DFT results

* Lu-substituted In$_{2}$O$_{3}$ (Ia-3, 3.12% of In atoms replaced, dopant density 9.5×10²⁰ cm⁻³), r2SCAN cell dimensions of the dopant-free crystal, periodic neutral dopants on 6-coordinate sites with O ligands, local point group 2, spin-orbit effects excluded: TASK on r2SCAN geometries (remark: not checked against measurements; another form is close in energy, and other methods may prefer it) band velocity relative to the undoped band's (corrected for the array's band folding, conduction band, at the level that one electron per dopant would reach) 0.98, spectral weight kept by the unfolded band (conduction band, at the level that one electron per dopant would reach) 98 %, share of the band on Lu (conduction band, at the level that one electron per dopant would reach) 0.5 %, share of the band on the replaced atom before doping (conduction band, at the level that one electron per dopant would reach) 1.7 %
* F-43m GaAs with [Al_Ga] = 1.4×10²¹ cm⁻³ (6.25% of Ga sites), periodic dopants in charge state q = 0, undoped lattice parameters from r2SCAN, w/o SOC: TASK on r2SCAN geometries (remark: not checked against measurements) band velocity relative to the undoped band's (corrected for the array's band folding, conduction band, at the level that one electron per dopant would reach) 0.99, spectral weight kept by the unfolded band (conduction band, at the level that one electron per dopant would reach) 97 %, share of the band on Al (conduction band, at the level that one electron per dopant would reach) 1.5 %, share of the band on the replaced atom before doping (conduction band, at the level that one electron per dopant would reach) 3.9 %
* ZnO (space group P6_3mc) doped with 8.8×10²⁰ cm⁻³ of Nb replacing 2.08% of the Zn atoms, periodic array of neutral dopants, at the undoped r2SCAN lattice, site symmetry m, no spin-orbit coupling: LAK on r2SCAN geometries (remark: not checked against measurements; another form is close in energy, and other methods may prefer it) band velocity relative to the undoped band's (corrected for the array's band folding, at the Fermi surface) 0.98, spectral weight kept by the unfolded band (at the Fermi surface) 96 %, share of the band on Nb (at the Fermi surface) 1.0 %, share of the band on the replaced atom before doping (at the Fermi surface) 0.9 %
* 3C-SiC (F-43m) with Sb on 0.926% of the Si sites (4.5×10²⁰ cm⁻³), periodic array of neutral dopants, at the undoped r2SCAN lattice, no spin-orbit coupling: LAK on r2SCAN geometries (remark: not checked against measurements) band velocity relative to the undoped band's (corrected for the array's band folding, at the Fermi surface) 1, spectral weight kept by the unfolded band (at the Fermi surface) 99 %, share of the band on Sb (at the Fermi surface) 3.4 %, share of the band on the replaced atom before doping (at the Fermi surface) 0.7 %
* C-doped Si (Fd-3m, 9.2×10²⁰ cm⁻³, 1.85 at.% substitutional C), periodic dopants in charge state q = 0, undoped lattice parameters from r2SCAN, w/o SOC: HSE06 on r2SCAN geometries (remark: not checked against measurements) band velocity relative to the undoped band's (corrected for the array's band folding, conduction band, at the level that one electron per dopant would reach) 0.96, spectral weight kept by the unfolded band (conduction band, at the level that one electron per dopant would reach) 94 %, share of the band on C (conduction band, at the level that one electron per dopant would reach) 2.6 %, share of the band on the replaced atom before doping (conduction band, at the level that one electron per dopant would reach) 1.9 %
* Sc-substituted ZnO (P63mc, Zn-site dopant fraction 6.25%, dopant concentration 2.6×10²¹ cm⁻³), periodic dopants in charge state q = 0, undoped lattice parameters from r2SCAN, w/o SOC: TASK on r2SCAN geometries (remark: not checked against measurements) band velocity relative to the undoped band's (corrected for the array's band folding, at the Fermi surface) 0.99, spectral weight kept by the unfolded band (at the Fermi surface) 96 %, share of the band on Sc (at the Fermi surface) 2.3 %, share of the band on the replaced atom before doping (at the Fermi surface) 2.7 %
* GaAs (F-43m) with Zn on 6.25% of the Ga sites (1.4×10²¹ cm⁻³), periodic array of neutral dopants, at the undoped r2SCAN lattice, no spin-orbit coupling: TASK on r2SCAN geometries (remark: not checked against measurements) band velocity relative to the undoped band's (corrected for the array's band folding, at the Fermi surface) 0.99, spectral weight kept by the unfolded band (at the Fermi surface) 88 %, share of the band on Zn (at the Fermi surface) 4.4 %, share of the band on the replaced atom before doping (at the Fermi surface) 1.7 %
* As-doped 4H-SiC (P6₃mc, 0.781% of Si sites substituted, 3.8×10²⁰ cm⁻³), r2SCAN cell dimensions of the dopant-free crystal, periodic neutral dopants, k site 4-fold coordinated by C, local point group 3m, spin-orbit effects excluded: TASK on r2SCAN geometries (remark: not checked against measurements; another form is close in energy, and other methods may prefer it) band velocity relative to the undoped band's (corrected for the array's band folding, at the Fermi surface) 0.97, spectral weight kept by the unfolded band (at the Fermi surface) 95 %, share of the band on As (at the Fermi surface) 2.5 %, share of the band on the replaced atom before doping (at the Fermi surface) 0.4 %
* InGaZnO$_{4}$:Sc (R3m, 25% substitution on the Ga site, [Sc] = 3.1×10²¹ cm⁻³), crystal with separate Ga and Zn layers, neutral dopants in a periodic supercell, undoped r2SCAN lattice parameters, without SOC: TASK on r2SCAN geometries (remark: not checked against measurements) band velocity relative to the undoped band's (corrected for the array's band folding, conduction band, at the level that one electron per dopant would reach) 1.02, spectral weight kept by the unfolded band (conduction band, at the level that one electron per dopant would reach) 92 %, share of the band on Sc (conduction band, at the level that one electron per dopant would reach) 1.5 %, share of the band on the replaced atom before doping (conduction band, at the level that one electron per dopant would reach) 4.8 %
* GaAs (F-43m) with Ge on 1.56% of the As sites (3.4×10²⁰ cm⁻³), periodic array of neutral dopants, at the undoped r2SCAN lattice, no spin-orbit coupling: r2SCAN (remark: not checked against measurements) band velocity relative to the undoped band's (corrected for the array's band folding, at the Fermi surface) 0.97, spectral weight kept by the unfolded band (at the Fermi surface) 88 %, share of the band on Ge (at the Fermi surface) 5.1 %, share of the band on the replaced atom before doping (at the Fermi surface) 1.1 %
* β-Ga$_{2}$O$_{3}$ (C2/m) containing Ta_Ga defects at 9.5×10²⁰ cm⁻³ (2.5% of all Ga sites), ordered neutral dopants, site CN = 6 (O neighbors), undoped-host lattice (r2SCAN), w/o SOC: r2SCAN (remark: not checked against measurements) band velocity relative to the undoped band's (corrected for the array's band folding, at the Fermi surface) 0.97, spectral weight kept by the unfolded band (at the Fermi surface) 96 %, share of the band on Ta (at the Fermi surface) 2.4 %, share of the band on the replaced atom before doping (at the Fermi surface) 1.3 %
* Si3Ge (P-4m2) with Ga on 1.04% of the Si sites (3.8×10²⁰ cm⁻³), ordered alloy, periodic array of neutral dopants, site beside 2 Si and 2 Ge, at the undoped r2SCAN lattice, site symmetry mm2, no spin-orbit coupling: r2SCAN (remark: not checked against measurements; another form is close in energy, and other methods may prefer it) band velocity relative to the undoped band's (corrected for the array's band folding, at the Fermi surface) 0.98, spectral weight kept by the unfolded band (at the Fermi surface) 91 %, share of the band on Ga (at the Fermi surface) 3.7 %, share of the band on the replaced atom before doping (at the Fermi surface) 0.7 %
* F-43m 3C-SiC with 0.926% Bi occupancy of the Si site (4.5×10²⁰ cm⁻³), periodic dopants in charge state q = 0, undoped lattice parameters from r2SCAN, w/o SOC: TASK on r2SCAN geometries (remark: not checked against measurements) band velocity relative to the undoped band's (corrected for the array's band folding, at the Fermi surface) 0.99, spectral weight kept by the unfolded band (at the Fermi surface) 99 %, share of the band on Bi (at the Fermi surface) 1.8 %, share of the band on the replaced atom before doping (at the Fermi surface) 0.6 %